According to DFT-PBEsol, SnWO5 (space group No. 31) has a crystal density of 6.446 g cm⁻³, an avg. NN distance rNN of 1.886 Å, a unit-cell parameter a of 3.797 Å, a lattice constant b of 3.859 Å, a cell length c of 13.45 Å and a mean first-shell distance ⟨R⟩ for the Sn site of 1.933 Å.

At the DFT-HSE06 level, InGaAl2N4 (space group No. 111) shows a computed bandgap of 3.06 eV.